DFT results

L12 MnNi3 (Pm-3m), Ir_Ni, 1 of 24 replaced; DFT-r2SCAN; substitution energy: 0.16 eV
mullite-type Bi2Al4O9, Cd_Al (6-fold site), 1 of 8 replaced; DFT-PBEsol; substitution energy: 7.33 eV
Sr3Al2Ge4 (C2/m), Zn substituting for Al, 1 in 6; DFT-r2SCAN; theoretical gap between filled and empty levels: 0.000 eV
Ga1 La1 Pd1 (P-6m2), Hg_Ga, 1 of 12 replaced; TM; density of states within about 0.4 eV of the Fermi level: 0.780 states/eV per atom
Ag2 Al2 Y1 (Cmme), In_Al (5-fold site), 1 of 12 replaced; DFT-PBEsol; substitution energy: 0.36 eV
(1 1 0) Cu1 Hf4 Zn1 surface (P4/mmm), 4.5 Å thick; DFT-PBEsol; density of states within about 0.2 eV of the Fermi level: 1.305 states/eV per atom
Ti3C2Si MAX phase, Hf_Ti (3-fold site), 1 of 24 replaced; DFT-PBEsol; substitution energy: 0.26 eV
Ag5 La4 Sr1 (P4/mmm); DFT-HSE06; theoretical band gap: 0.00 eV